LAK ΔSCF on r²SCAN geometries predicts that an In atom (with a share of the trapped electrons; neighbours O at 2.11, 2.16, 2.37 and 2.44 Å; nearest metal Zn at 2.63 Å; 4.04 Å from the defect) at an O vacancy holding one H (charge -1; as H on metal; the missing O was bonded to 1 In and 3 Zn; nearest metals Zn at 1.7 Å, In at 2.0 Å, Zn at 2.3 Å, Zn at 3.1 Å and Zn at 3.2 Å) in low-density amorphous InGaZnO₄ (4.75 g/cm³) (remark: not checked against measurements; a learned potential made the glass; it may ionize in a larger cell; metals trap two of the electrons, and in HSE06 such forms are almost never as stable as charge +1; without the cell's charged background, about 0.2 eV higher per unit of positive charge) has an In 3d XPS binding energy shift vs. the mean over In atoms in the defect-free film of -0.88 eV.